Simulation summary

Calculations on gaseous In(nPr) (name: propylindium) with ωB97M-V//ωB97X-D3(BJ) (remark: not checked against measurements) yield a first adiabatic ionization energy of 6.89 eV.

With ωB97M-V//ωB97X-D3(BJ), we obtain for gaseous (CH3)2NCH2CH2N(CH2)CH3 (remark: not checked against measurements) a first adiabatic ionization energy of 5.13 eV.

Calculations on gaseous CH3CH2CH2CH2CH2 with ωB97M-V//ωB97X-D3(BJ) (remark: not checked against measurements) yield an adiabatic ionization energy (rearranged cation) of 6.82 eV.

With CCSD(T)//ωB97X-D3(BJ), we obtain for gaseous Se(NH2)(OiPr) (name: amido(isopropoxo)selenium) (remark: not checked against measurements; the ion is at best metastable) a first adiabatic ionization energy of 8.02 eV.